Simulation summary

La$_3$SnN$_2$ [I4/mmm] / BEEF-vdW / cell volume per atom 24.9 Å^3/atom
YSi2 [Cmcm] / AM05 / density of electronic states g(E) within roughly 0.2 eV on either side of the Fermi level 0.476 states/eV per atom